Compound & Space group & Case & Functional & Remark & Result \\
\hline
ordered inverse spinel SnZn2O4 & P4122 & As_i & HSE06 hybrid DFT & a lower state may be missing; the host's gap may be too narrow; this method missed its lab check & charge-state transition level (3+/1+) referenced to the VBM 2.87 eV; charge-state transition level (3+/1+) under the CBM 0.45 eV \\
amorphous Al2SiO5 network & - & reaction Al-O + NH3 → Al-NH2 + H-O of one molecule with one Al-O bond, at one 1.7 Å bond picked for a low transition state, with the attacked Al bonded to 4 O, and the leaving O to 2 Al at an angle of 126° to the bond & r2SCAN+rVV10 & a learned potential made the glass; other bonds change too & zero-point vibrational energy correction for the pre-reactive complex with respect to the separated molecule and glass 0.17 eV \\
the reactant complex of the gas-phase protolysis Ta(N(CH3)2)5 + N2H4 → Ta(N(CH3)2)4(NH2NH) + HN(CH3)2 & - & singlet & ωB97X-D3(BJ) & - & H-N internuclear distance for the bond formed in going from reactants to products 2.37 Å; Mayer bond index of the H-N bond that the reaction creates 0.00 \\
SiCl2CH3 adsorbed on Mo/Si-terminated tetragonal MoSi2(110) & - & - & optB88-vdW//rev-vdW-DF2 & the same calculation in rev-vdW-DF2 missed its lab check & ΔE_form (ref. CH4(g), SiH4(g), HCl(g), H2(g)) -2.98 eV \\